compound & case & theory & remark & result \\
\hline
Al$_2$O$_3$ on gallium-terminated (001) GaAs & O atom (bonded to 1 Al at 1.70 Å and 1 Ga at 1.79 Å with an angle of 121°; 0.4 Å into the GaAs from the interface) in a stack & PBEsol ΔSCF on HSE06 geometries & atoms' shifts narrowly missed their lab check; one small model of the interface; includes this model's interface dipole & core-level O 1s binding-energy shift (relative to the mean line inside the amorphous Al2O3) -2.43 eV; initial-state part of the O 1s shift (relative to the mean line inside the amorphous Al2O3) -1.36 eV; final-state (screening) part of the O 1s shift (relative to the mean line inside the amorphous Al2O3) -1.07 eV \\
interstitial H in amorphous Ga-Zn oxide (Ga:Zn = 1:1) & 162-atom sample no. 1 & HISS & a learned potential made the glass; the activation energy is too high, to judge by measurements & long-range migration barrier from the deepest site (charge +1) 1.56 eV \\